Pb substituting for Al at the Σ7 (321)[-111] symmetric tilt grain boundary in fcc Al, lead at an areal density of one atom per 0.30 nm² of interface, tensile loading normal to the interface at 0 K, no transverse strain allowed, 52-site bicrystal with a minimum width of 4.9 Å and interfaces 14 Å apart by r2SCAN (remark: not checked against measurements) -> last normal stress before it first gives way 2.2 GPa